Calculated properties

compound & space group & case & functional & remark & result & observed \\
\hline
CoNi₃Cu₂Al₆ & Amm2 & neutral Cu_{Ni} (site 1 of 3), 24-atom cell, from the pure elements & r2SCAN meta-GGA & doubtful: the cells may be in different spin or electronic states, so their differences needn't come from the stated change & formation energy E_f 0.7 eV & - \\
BaCdBiF & - & (100) film, about 9 Å thick (on the ordered crystal's own axes) & HSE06 hybrid DFT & - & IP 3.1 eV & - \\
zirconium germanate & P2₁/c & (010) facet, 9.3 Å film & HSE06 hybrid DFT & - & IP 8.7 eV & - \\
Sc₄AlN₃ & P6₃/mmc & - & DFT (PBEsol) & - & elastic constant C33 284.2 GPa; elastic constant C44 98.75 GPa; ν_H 0.202 & - \\
Co₅NiGa₆ & Cmmm & (010) facet, 12.0 Å film & r2SCAN meta-GGA & doubtful & calculated E_g 0.0 eV & - \\
Hf₃SSe₃Te₂ & P3m1 & Sb_{S}, 1 in 4 & HSE06+D3(BJ) & - & substitution energy 3.1 eV & - \\
Hf₃AuCu₂Zn₃ & P6̄2m & - & r2SCAN meta-GGA & - & volume 16 A^3/atom & - \\
BaCaAs₂ & P6̄m2 & (112̄0) facet, 14.2 Å film & r2SCAN meta-GGA & - & γ_surf 0.8 J/m² & - \\
Hf₂ZrC₃ & P3̄m1 & - & r2SCAN meta-GGA & - & mean density of states in a window of roughly ±0.4 eV centred on E_F 0.132 states/eV per atom & - \\
Ta5Rh4Pd & P4/mmm & (101) surface, 8.4 Å film & HSE06 hybrid DFT & doubtful: it includes the strain energy of another functional's geometry & γ_surf 2.7 J/m² & - \\
indium phosphide & P4₂/mnm & (001) facet, 18.7 Å film & r2SCAN meta-GGA & - & γ_surf 0.7 J/m² & InP (F-43m): surface energy = 0.86 J/m² (single crystal, (110) face, indentation bend fracture) \\
Ba₂Mg₃In₄Al & C222 & Sn_{Mg} (4-fold site), 1 in 9 & HSE06 hybrid DFT & doubtful: it includes the strain energy of another functional's geometry & substitution energy -0.2 eV & - \\
MgCd₂Te₃ & P2₁ & neutral V_{Te} (site 3 of 3), 24-atom cell & HSE06 hybrid DFT & - & calculated max. energy gap near E_F 1.894 eV; calculated HOMO-LUMO gap 1.894 eV & - \\
Hf₂CuZn₆ & P3̄m1 & (101̄0) facet, 9.2 Å film & DFT (PBEsol) & - & mean density of states in a window of roughly ±0.2 eV centred on E_F 0.619 states/eV per atom & - \\
La₂NiCuGe₂ & P6̄m2 & Lu_{La}, 1 in 8 & SOGGA & doubtful: it includes the strain energy of another functional's geometry & substitution energy 0.2 eV & - \\
Ta₂Ni₃Al & P6₃/mmc & (101̄0) facet, 12.6 Å film & r2SCAN meta-GGA & - & mean density of states in a window of roughly ±0.2 eV centred on E_F 1.226 states/eV per atom & - \\
NbV₄Mn₅ & P4/mmm & (110) facet, 4.1 Å film & DFT (PBEsol) & doubtful & mean density of states in a window of roughly ±0.2 eV centred on E_F 1.193 states/eV per atom; spin polarization P close to the Fermi level -27.44 %; max. atomic spin moment m_s 1.364 Bohr magnetons & - \\
CaNi2In2 & I4/mmm & - & HSE06 hybrid DFT & - & calculated E_g 0.0 eV & - \\
Cd4OSe2S & Pc & - & WC & doubtful: it includes the strain energy of another functional's geometry & formation enthalpy -0.7 eV atom⁻¹ & - \\
TaNb₄Se₄ & I4/m & - & r2SCAN meta-GGA & - & volume 19 A^3/atom & - \\
Nb₂Fe₃Co & R3̄m & Au_{Co}, 1 in 4 & DFT-LDA & - & mean density of states in a window of roughly ±0.4 eV centred on E_F 1.518 states/eV per atom; spin polarization P close to the Fermi level -3.95 %; net spin magnetisation per cell 13.19 Bohr magnetons; max. atomic spin moment m_s 1.224 Bohr magnetons & - \\
Au₃Cu₂ & Immm & (001) facet, 7.5 Å film & DFT (PBEsol) & - & mean density of states in a window of roughly ±0.2 eV centred on E_F 0.305 states/eV per atom & - \\
Sr₃V₂O₅H₂ & Immm & - & PBEsol+DMFT & not the ground state & maximum long-time d-shell magnetic moment in the paramagnetic phase 1.930 Bohr magnetons; max. instantaneous d moment 2.210 Bohr magnetons & - \\
Mg₃ZnPt₆Si₂ & R3m & - & DFT-LDA & doubtful: it includes the strain energy of another functional's geometry & ΔH_mix relative to Mg₂Pt₃Si (R3̄m) and Zn₂Pt₃Si (R3̄m) -8.111 meV/atom & - \\